Computed values

hexagonal BiPO4 (P3_121), holes / r2SCAN + spin-orbit coupling / peak τ-scaled power factor σS²/τ at 300 K 9.9 ×10¹⁰ W/(m K² s) / peak τ-scaled power factor σS²/τ at 600 K 15 ×10¹⁰ W/(m K² s) / peak τ-scaled power factor σS²/τ at 900 K 17 ×10¹⁰ W/(m K² s)